{"formula": "BaSi", "sg": "Cmcm, orthorhombic", "case": "(001) facet, film 8.2 angstroms in thickness", "xc": "PBEsol", "density of states within about 0.2 eV of the Fermi level [states/eV per atom]": 0.887}
{"formula": "hcp La", "sg": "P63/mmc", "case": "(0001) surface, 9.1 Å film", "xc": "WC", "remark": "doubtful: the average over energy may be far from the value at the Fermi level itself, and can even change the other way", "density of states within about 0.2 eV of the Fermi level [states/eV per atom]": 2.341}